First-principles data

| Crystal | Space group | Method | Result |
|---|---|---|---|
| K2RaSnPo4 | No. 121 | r2SCAN shifted to the HSE06 gap with spin–orbit coupling | n(E ⊥ c) at 589 nm 2.20; refractive index n_c at 589 nm 2.32 |
| tavorite-type LiTiO(PO4) | - | r2SCAN shifted to the HSE06 gap | real part of the refractive index at 589 nm with the electric field 35° off the a axis 1.83; n (λ = 589 nm, E at 26° to c) 1.84; refractive index for 589 nm light polarised at an angle of 4° to the b-axis 2.04 |
| perovskite YGaO3 | Pnma | r2SCAN shifted to the HSE06 gap | refractive index n_a at 589 nm 2.01; n_b(589 nm) 1.98; refractive index n_c at 589 nm 2.01 |
| potassium iron bromide (K2Fe2Br7) | No. 2 | r2SCAN+U+rVV10 shifted to the HSE06 gap | n (λ = 589 nm, E at 33° to c) 1.88; real part of the refractive index at 589 nm with the electric field 51° off the a axis 1.90; refractive index for 589 nm light polarised at an angle of 38° to the b-axis 1.92 |
| V3BrCl7 | No. 8 | r2SCAN+U+rVV10 shifted to the HSE06 gap | real part of the refractive index at 589 nm with the electric field 6° off the a axis 1.56; n_b(589 nm) 1.74; refractive index (589 nm, nearly ⊥ ab plane) 2.00 |
| Ba4SbAsCl2 | P2/m | r2SCAN+rVV10 shifted to the HSE06 gap | n_b(589 nm) 2.65; n (λ = 589 nm, E at 3° to c) 2.77; refractive index at 589 nm for light polarized almost perpendicular to the bc plane 2.87 |
| K2WOCl5 | I4mm | r2SCAN+U+rVV10 shifted to the HSE06 gap | n(E ⊥ c) at 589 nm 1.93; refractive index n_c at 589 nm 1.98 |
| sodium manganese protactinium nitride (NaMnPaN3) | No. 12 | r2SCAN shifted to the HSE06 gap | n(589 nm, E ⊥ ab) 2.94; refractive index n_a at 589 nm 3.33; n_b(589 nm) 3.82 |
| americium tantalum fluoride (AmTaF7) | No. 11 | r2SCAN shifted to the HSE06 gap | n (λ = 589 nm, E at 29° to c) 0.50; n_b(589 nm) 0.76; real part of the refractive index at 589 nm with the electric field 33° off the a axis 0.89 |
| AuAmBr6 | C2/m | r2SCAN+rVV10 shifted to the HSE06 gap | n (λ = 589 nm, E at 38° to c) 2.06; real part of the refractive index at 589 nm with the electric field 15° off the a axis 2.35; n_b(589 nm) 3.20 |
| CsSr2AtO6 | No. 146 | r2SCAN shifted to the HSE06 gap | n(E ⊥ c) at 589 nm 1.90; refractive index n_c at 589 nm 1.89 |
| NaCaBr2Cl | No. 63 | r2SCAN+rVV10 shifted to the HSE06 gap | refractive index n_a at 589 nm 1.80; n_b(589 nm) 1.79; refractive index n_c at 589 nm 1.76 |
| intermetallic CsKPtBi2 | No. 51 | r2SCAN+rVV10 shifted to the HSE06 gap | refractive index n_a at 589 nm 3.19; n_b(589 nm) 2.48; refractive index n_c at 589 nm 2.55 |
| scandium chloride (Sc7Cl10) | No. 12 | r2SCAN shifted to the HSE06 gap | real part of the refractive index at 589 nm with the electric field 44° off the a axis 2.54; n (λ = 589 nm, E at 45° to c) 2.20; refractive index for 589 nm light polarised at an angle of 7° to the b-axis 2.61 |
| Na2PmSmS4 | P2/m | r2SCAN shifted to the HSE06 gap | n(589 nm, E ⊥ ab) 2.25; n_b(589 nm) 2.41; refractive index n_a at 589 nm 2.41 |
| Dy5(BO3)2F9 | No. 15 | r2SCAN shifted to the HSE06 gap | refractive index at 589 nm for light polarized almost perpendicular to the bc plane 1.67; n (λ = 589 nm, E at 3° to c) 1.70; n_b(589 nm) 1.70 |